Calculated properties

formula & symmetry & method & calculated band gap [eV] \\
\hline
TiCr$_2$S$_4$ & #8 & hybrid DFT (HSE06) & 0.55 \\
NH$_4$CaBr$_3$ & #4 & r2SCAN+rVV10 & 5.04 \\
K2ThBr6 & P21/c & hybrid DFT (HSE06) & 5.57 \\
Ga$_3$CoTi$_4$ & #123 & DFT (r2SCAN) & 0.00 \\
La2PN4 & Pnma & hybrid DFT (HSE06) & 0.00 \\
C16H13ClO3 & P-1 & hybrid DFT (HSE06) & 3.30 \\
AlScTeO$_6$ & #163 & DFT (r2SCAN) & 4.00 \\
GaSc$_3$CN & #164 & DFT (r2SCAN) & 0.00 \\
Al$_9$Pt$_4$Sc$_{11}$ & #65 & DFT (r2SCAN) & 0.00 \\
Ni4GeSi & Pnma & DFT (r2SCAN) & 0.00 \\
nabimusaite (KCa$_{12}$Si$_4$O$_{26}$S$_2$F) & - & hybrid DFT (HSE06) & 6.01 \\
TaK$_3$TeSe$_3$ & #160 & hybrid DFT (HSE06) & 2.74 \\